When Hf5SiN8 (I-4, #82) is calculated with HSE06@PBE, the calculated minimum direct energy gap is 2.720 eV.
We ran HSE06 hybrid DFT on Cu3SbS4 (I-43m, #217) (in the unit cell of Na3SbS4) and found that its calculated minimum direct energy gap is 1.920 eV. As measured, unstrained Cu3SbS4 (famatinite, I-42m) has a band gap of 0.74 eV (298 K).
We ran GW (G₀W₀@PBE) on AlOCl (Pmmn, #59) (uniaxially strained by +2% along [100]) and found that its calculated minimum direct energy gap is 8.562 eV.
We ran HSE06@PBE on In2SeS (P-6m2, #187) and found that its calculated minimum direct energy gap is 1.166 eV.